| Compound | Symmetry | System | Method | Remark | Result |
|---|---|---|---|---|---|
| AlN | P6_3mc, No. 186 | B4 structure, fully relaxed (pure) shear in the (10-11)[-12-10] system | DFT (r2SCAN) | - | relative change in shear-plane spacing at 1.4% shear strain 0.0 %; relative change in shear-plane spacing at 3.5% shear strain 0.0 %; relative change in shear-plane spacing at 7% shear strain 0.2 %; relative change in shear-plane spacing at 10.5% shear strain 0.3 %; relative change in shear-plane spacing at 14% shear strain 0.5 %; relative change in shear-plane spacing at 17.5% shear strain 0.7 % |
| BaTiO3 | P4mm | tetragonal perovskite structure, in shear on (001) along [010], other stresses relaxed | DFT (r2SCAN) | in r2SCAN the structure is unstable, or nearly so, even before it's strained | relative change in shear-plane spacing at 12.2% shear strain 5.0 %; relative change in shear-plane spacing at 13.1% shear strain 6.3 %; relative change in shear-plane spacing at 14% shear strain 7.7 %; relative change in shear-plane spacing at 15.8% shear strain 11.3 %; relative change in shear-plane spacing at 17.5% shear strain 15.6 % |
| C | Fd-3m, No. 227 | under equibiaxial tensile strain in the (110) plane, relaxed along the normal | DFT (r2SCAN) | - | perpendicular strain ε_⊥ at an in-plane biaxial strain of 12% -0.7 %; perpendicular strain ε_⊥ at an in-plane biaxial strain of 14% -0.8 %; perpendicular strain ε_⊥ at an in-plane biaxial strain of 16% -1.0 %; perpendicular strain ε_⊥ at an in-plane biaxial strain of 18% -1.2 %; perpendicular strain ε_⊥ at an in-plane biaxial strain of 20% -1.6 % |
| MoSi2 | I4/mmm, No. 139 | C11b crystal, shear plane (010), shear direction [100], cell otherwise free to relax | DFT (r2SCAN) | - | relative change in shear-plane spacing at 1.4% shear strain 0.0 %; relative change in shear-plane spacing at 3.5% shear strain 0.1 %; relative change in shear-plane spacing at 7% shear strain 0.4 %; relative change in shear-plane spacing at 10.5% shear strain 1.0 %; relative change in shear-plane spacing at 14% shear strain 1.7 % |
| Ge | Fd-3m, No. 227 | periodically ordered alloy containing 1 Si_Ge per 8 Ge lattice sites, neutral Ge7Si supercell, space group P-43m, (111)[11-2] shear, all other stress components relaxed | DFT (r2SCAN) | - | relative change in shear-plane spacing at 1.4% shear strain 0.0 %; relative change in shear-plane spacing at 3.5% shear strain 0.0 %; relative change in shear-plane spacing at 7% shear strain 0.1 %; relative change in shear-plane spacing at 10.5% shear strain 0.2 %; relative change in shear-plane spacing at 14% shear strain 0.3 %; relative change in shear-plane spacing at 17.5% shear strain 0.4 % |
| WSi2 | I4/mmm, No. 139 | C11b crystal, shear plane (013), shear direction [100], cell otherwise free to relax | DFT (r2SCAN) | - | relative change in shear-plane spacing at 1.4% shear strain 0.0 %; relative change in shear-plane spacing at 3.5% shear strain 0.1 %; relative change in shear-plane spacing at 7% shear strain 0.4 %; relative change in shear-plane spacing at 10.5% shear strain 1.0 %; relative change in shear-plane spacing at 14% shear strain 1.8 %; relative change in shear-plane spacing at 17.5% shear strain 2.9 % |
| GaN | P6_3mc, No. 186 | periodically ordered alloy containing 1 In_Ga per 6 Ga lattice sites, B4 parent lattice, cell formula Ga5InN6, cell symmetry P31m, total charge 0, shear plane (10-10), shear direction [-12-10], all other stresses zero | DFT (r2SCAN) | - | relative change in shear-plane spacing at 1.4% shear strain 0.0 %; relative change in shear-plane spacing at 3.5% shear strain 0.1 %; relative change in shear-plane spacing at 7% shear strain 0.4 %; relative change in shear-plane spacing at 10.5% shear strain 0.8 %; relative change in shear-plane spacing at 14% shear strain 1.3 %; relative change in shear-plane spacing at 17.5% shear strain 1.9 % |
| Cu | Fm-3m, No. 225 | under equibiaxial tensile strain in the (110) plane, relaxed along the normal | DFT (r2SCAN) | past the first instability in r2SCAN | perpendicular strain ε_⊥ at an in-plane biaxial strain of 8% -4.3 %; perpendicular strain ε_⊥ at an in-plane biaxial strain of 10% -4.9 %; perpendicular strain ε_⊥ at an in-plane biaxial strain of 12% -5.4 %; perpendicular strain ε_⊥ at an in-plane biaxial strain of 14% -5.9 %; perpendicular strain ε_⊥ at an in-plane biaxial strain of 16% -6.2 %; perpendicular strain ε_⊥ at an in-plane biaxial strain of 18% -6.5 % |
| CdTe | F-43m, No. 216 | sheared along [1-10] on (111), cell otherwise free to relax | DFT (r2SCAN) | - | relative change in shear-plane spacing at 21% shear strain -0.6 %; relative change in shear-plane spacing at 24.5% shear strain -0.9 %; relative change in shear-plane spacing at 28% shear strain -1.4 %; relative change in shear-plane spacing at 31.5% shear strain -1.9 %; relative change in shear-plane spacing at 35% shear strain -2.4 %; relative change in shear-plane spacing at 38.5% shear strain -2.8 % |
| GaAs | F-43m, No. 216 | sheared along [11-2] on (111), cell otherwise free to relax | DFT (r2SCAN) | - | relative change in shear-plane spacing at 1.4% shear strain 0.0 %; relative change in shear-plane spacing at 3.5% shear strain 0.0 %; relative change in shear-plane spacing at 7% shear strain 0.1 %; relative change in shear-plane spacing at 10.5% shear strain 0.1 %; relative change in shear-plane spacing at 14% shear strain 0.2 %; relative change in shear-plane spacing at 17.5% shear strain 0.2 % |
| Al2O3 | R-3c, No. 167 | α-Al2O3 structure type, biaxial tension, ε_xx = ε_yy, σ_zz = 0, z ⊥ (0001) | DFT (r2SCAN) | past the first instability in r2SCAN | perpendicular strain ε_⊥ at an in-plane biaxial strain of 21% -5.9 %; perpendicular strain ε_⊥ at an in-plane biaxial strain of 22% -6.0 % |
| Ir | Fm-3m, No. 225 | relaxed (111)[11-2] shear, constant hydrostatic P = 4 GPa, stress and strain measured from the pressurized state | DFT (r2SCAN) | - | relative change in shear-plane spacing at 1.4% shear strain 0.0 %; relative change in shear-plane spacing at 3.5% shear strain 0.1 %; relative change in shear-plane spacing at 7% shear strain 0.4 %; relative change in shear-plane spacing at 10.5% shear strain 0.8 % |
| TaLiO3 | R3c, No. 161 | LiNbO3 structure, sheared on the (11-20) plane in the [1-100] direction, all other stresses zero | DFT (r2SCAN) | - | relative change in shear-plane spacing at 1.4% shear strain 0.0 %; relative change in shear-plane spacing at 3.5% shear strain 0.1 %; relative change in shear-plane spacing at 7% shear strain 0.4 %; relative change in shear-plane spacing at 10.5% shear strain 0.8 %; relative change in shear-plane spacing at 14% shear strain 1.5 % |
| Mo | Im-3m | in shear on (110) along [001], other stresses relaxed | DFT (r2SCAN) | - | relative change in shear-plane spacing at 21% shear strain 4.1 %; relative change in shear-plane spacing at 24.5% shear strain 5.3 %; relative change in shear-plane spacing at 28% shear strain 6.5 %; relative change in shear-plane spacing at 31.5% shear strain 7.8 %; relative change in shear-plane spacing at 35% shear strain 8.9 %; relative change in shear-plane spacing at 38.5% shear strain 10.0 % |
| Rh | Fm-3m | in shear on (001) along [100], other stresses relaxed | DFT (r2SCAN) | - | relative change in shear-plane spacing at 15.8% shear strain 3.9 %; relative change in shear-plane spacing at 17.5% shear strain 4.7 % |
| W | Im-3m, No. 229 | sheared along [-1-11] on (112), cell otherwise free to relax | DFT (r2SCAN) | - | relative change in shear-plane spacing at 1.4% shear strain 0.0 %; relative change in shear-plane spacing at 3.5% shear strain 0.0 %; relative change in shear-plane spacing at 7% shear strain 0.2 %; relative change in shear-plane spacing at 10.5% shear strain 0.5 %; relative change in shear-plane spacing at 14% shear strain 0.9 %; relative change in shear-plane spacing at 17.5% shear strain 1.5 % |
| Si | Fd-3m | in biaxial tension in (111), equal strains in the plane, free along its normal | DFT (r2SCAN) | - | perpendicular strain ε_⊥ at an in-plane biaxial strain of 0.8% -0.3 %; perpendicular strain ε_⊥ at an in-plane biaxial strain of 2% -0.8 %; perpendicular strain ε_⊥ at an in-plane biaxial strain of 4% -1.5 %; perpendicular strain ε_⊥ at an in-plane biaxial strain of 6% -2.0 %; perpendicular strain ε_⊥ at an in-plane biaxial strain of 8% -2.6 %; perpendicular strain ε_⊥ at an in-plane biaxial strain of 10% -3.0 % |
| SiC | P6_3mc, No. 186 | 4H, biaxial tension, ε_xx = ε_yy, σ_zz = 0, z ⊥ (0001) | DFT (r2SCAN) | - | perpendicular strain ε_⊥ at an in-plane biaxial strain of 0.8% -0.1 %; perpendicular strain ε_⊥ at an in-plane biaxial strain of 2% -0.3 %; perpendicular strain ε_⊥ at an in-plane biaxial strain of 4% -0.6 %; perpendicular strain ε_⊥ at an in-plane biaxial strain of 6% -0.9 %; perpendicular strain ε_⊥ at an in-plane biaxial strain of 8% -1.1 %; perpendicular strain ε_⊥ at an in-plane biaxial strain of 10% -1.3 % |
| Ta | Im-3m | under a constant hydrostatic tension of 2 GPa, in shear on (112) along [-1-11], other stresses relaxed, stress and strain counted from the hydrostatic state | DFT (r2SCAN) | - | relative change in shear-plane spacing at 1.4% shear strain 0.1 %; relative change in shear-plane spacing at 3.5% shear strain 0.3 %; relative change in shear-plane spacing at 7% shear strain 0.6 %; relative change in shear-plane spacing at 10.5% shear strain 0.9 %; relative change in shear-plane spacing at 14% shear strain 0.8 % |
| SiO2 | P3_121, No. 152 | α-quartz phase, (11-20) biaxial tension with equal in-plane strains, zero out-of-plane normal stress | DFT (r2SCAN) | - | perpendicular strain ε_⊥ at an in-plane biaxial strain of 6.5% -1.0 %; perpendicular strain ε_⊥ at an in-plane biaxial strain of 7% -1.5 %; perpendicular strain ε_⊥ at an in-plane biaxial strain of 8% -2.4 %; perpendicular strain ε_⊥ at an in-plane biaxial strain of 10% -4.4 %; perpendicular strain ε_⊥ at an in-plane biaxial strain of 12% -6.4 %; perpendicular strain ε_⊥ at an in-plane biaxial strain of 14% -8.4 % |
| TiN | Fm-3m, No. 225 | relaxed shear on the (110) plane in the [1-10] direction at a fixed hydrostatic pressure of −2 GPa, stress and strain measured from equilibrium at that pressure | DFT (r2SCAN) | past the first instability in r2SCAN | relative change in shear-plane spacing at 14% shear strain 2.7 %; relative change in shear-plane spacing at 17.5% shear strain 4.2 %; relative change in shear-plane spacing at 21% shear strain 6.0 %; relative change in shear-plane spacing at 24.5% shear strain 7.9 % |
| HfO2 | P2_1/c, No. 14 | baddeleyite structure, a < b < c, β = 100°, (101)[010] shear, all other stress components relaxed | DFT (r2SCAN) | - | relative change in shear-plane spacing at 1.4% shear strain 0.0 %; relative change in shear-plane spacing at 3.5% shear strain 0.1 %; relative change in shear-plane spacing at 7% shear strain 0.4 %; relative change in shear-plane spacing at 10.5% shear strain 0.8 %; relative change in shear-plane spacing at 14% shear strain 1.6 %; relative change in shear-plane spacing at 15.8% shear strain 2.3 % |
| Al | Fm-3m, No. 225 | sheared along [-1-12] on (111), cell otherwise free to relax | DFT (r2SCAN) | - | relative change in shear-plane spacing at 1.4% shear strain 0.0 %; relative change in shear-plane spacing at 3.5% shear strain 0.1 %; relative change in shear-plane spacing at 7% shear strain 0.5 %; relative change in shear-plane spacing at 10.5% shear strain 1.2 %; relative change in shear-plane spacing at 14% shear strain 2.2 % |
| AlNi | Pm-3m, No. 221 | under equibiaxial tensile strain in the (110) plane, relaxed along the normal | DFT (r2SCAN) | - | perpendicular strain ε_⊥ at an in-plane biaxial strain of 12% -8.9 %; perpendicular strain ε_⊥ at an in-plane biaxial strain of 13% -9.9 %; perpendicular strain ε_⊥ at an in-plane biaxial strain of 14% -11.2 % |